First-principles data

crystal; space group; system; theory; result
FeNi6Zn; P4/mmm; -; DFT (PBEsol); "phonon contribution to the resistivity at T = 300 K along the best-conducting axis 3.31 μΩ·cm; mean spin polarisation of the phonon-limited current 82 %; magnitude of the mean phonon-limited current spin polarization 82 %; phonon-limited current spin polarization P, maximized over direction 84 %"
La2ZnO2; I4/mmm; -; DFT (r2SCAN); phonon contribution to the resistivity at T = 300 K along the best-conducting axis 47.73 μΩ·cm
TbNi2Al3; P6/mmm; -; DFT (r2SCAN); "phonon contribution to the resistivity at T = 300 K along the best-conducting axis 9.11 μΩ·cm; electrical resistivity anisotropy ratio (max/min) 2.43; phonon contribution to the resistivity at 77 K (Ziman formula, r2SCAN meta-GGA) 2.04 μΩ·cm; phonon-limited (1/ρ)(dρ/dT) at T = 300 K from r2SCAN 0.378 % per K; r2SCAN Drude scattering time τ at 300 K 21.9 fs; plasma energy ħω_p (r2SCAN) 3.86 eV"
AgTe5; Cmcm; -; DFT (PBEsol); "phonon contribution to the resistivity at T = 300 K along the best-conducting axis 29.61 μΩ·cm; electrical resistivity anisotropy ratio (max/min) 1.27; phonon-limited electrical resistivity at 77 K from the Ziman formula 7.42 μΩ·cm; phonon-limited temperature coefficient of resistivity α (300 K) 0.341 % per K; electron momentum relaxation time at 300 K (Drude model) 4.2 fs; DFT-PBEsol intraband plasma frequency 5.88 eV"
Na3MgP; P4/nmm; -; DFT (PBEsol); "phonon contribution to the resistivity at T = 300 K along the best-conducting axis 10.11 μΩ·cm; electrical resistivity anisotropy ratio (max/min) 14.01; phonon-limited electrical resistivity at 77 K from the Ziman formula 2.85 μΩ·cm; phonon-limited temperature coefficient of resistivity α (300 K) 0.349 % per K; electron momentum relaxation time at 300 K (Drude model) 34.5 fs; DFT-PBEsol intraband plasma frequency 3.11 eV"
RhBi2; P-1; -; DFT (r2SCAN); phonon contribution to the resistivity at T = 300 K along the best-conducting axis 46.68 μΩ·cm
TbCoIn5; P4/mmm; -; DFT (r2SCAN); "phonon contribution to the resistivity at T = 300 K along the best-conducting axis 10.94 μΩ·cm; electrical resistivity anisotropy ratio (max/min) 1.90; phonon contribution to the resistivity at 77 K (Ziman formula, r2SCAN meta-GGA) 2.44 μΩ·cm; phonon-limited (1/ρ)(dρ/dT) at T = 300 K from r2SCAN 0.350 % per K; r2SCAN Drude scattering time τ at 300 K 19.6 fs; plasma energy ħω_p (r2SCAN) 4.39 eV"
CoNi2Ga2Ge; Amm2; spin-orbit: if heavy; DFT (r2SCAN); "phonon contribution to the resistivity at T = 300 K along the best-conducting axis 2.64 μΩ·cm; electrical resistivity anisotropy ratio (max/min) 14.48; phonon-limited resistivity at 77 K from the Ziman formula (r2SCAN, including any spin-orbit correction) 0.97 μΩ·cm; d ln ρe-ph/dT at T = 300 K (r2SCAN, SOC-corrected where applicable) 0.368 % per K; Drude momentum relaxation time of electrons at 300 K in r2SCAN, with any spin-orbit coupling correction included 26.0 fs; unscreened plasma frequency (r2SCAN, spin-orbit corrected where applicable) 5.26 eV"
Ni3GaTe2; P63/mmc; -; DFT (r2SCAN); "phonon contribution to the resistivity at T = 300 K along the best-conducting axis 15.16 μΩ·cm; electrical resistivity anisotropy ratio (max/min) 14.89; phonon contribution to the resistivity at 77 K (Ziman formula, r2SCAN meta-GGA) 3.72 μΩ·cm; phonon-limited (1/ρ)(dρ/dT) at T = 300 K from r2SCAN 0.358 % per K; r2SCAN Drude scattering time τ at 300 K 14.0 fs; plasma energy ħω_p (r2SCAN) 3.98 eV"
CaScC; R3m; spin-orbit: if heavy; DFT (r2SCAN); "phonon contribution to the resistivity at T = 300 K along the best-conducting axis 19.12 μΩ·cm; electrical resistivity anisotropy ratio (max/min) 5.54; phonon-limited resistivity at 77 K from the Ziman formula (r2SCAN, including any spin-orbit correction) 2.49 μΩ·cm; d ln ρe-ph/dT at T = 300 K (r2SCAN, SOC-corrected where applicable) 0.414 % per K; Drude momentum relaxation time of electrons at 300 K in r2SCAN, with any spin-orbit coupling correction included 28.4 fs; unscreened plasma frequency (r2SCAN, spin-orbit corrected where applicable) 2.56 eV"
Ca3MgPd2Ag; Cmcm; -; DFT (PBEsol); "phonon contribution to the resistivity at T = 300 K along the best-conducting axis 10.42 μΩ·cm; electrical resistivity anisotropy ratio (max/min) 1.88; phonon-limited electrical resistivity at 77 K from the Ziman formula 2.71 μΩ·cm; phonon-limited temperature coefficient of resistivity α (300 K) 0.352 % per K; electron momentum relaxation time at 300 K (Drude model) 23.5 fs; DFT-PBEsol intraband plasma frequency 3.79 eV"
211 MAX phase vanadium aluminium carbide; -; -; DFT (PBEsol); "phonon contribution to the resistivity at T = 300 K along the best-conducting axis 12.16 μΩ·cm; electrical resistivity anisotropy ratio (max/min) 4.01; phonon-limited electrical resistivity at 77 K from the Ziman formula 0.88 μΩ·cm; phonon-limited temperature coefficient of resistivity α (300 K) 0.461 % per K; electron momentum relaxation time at 300 K (Drude model) 19.0 fs; DFT-PBEsol intraband plasma frequency 3.99 eV"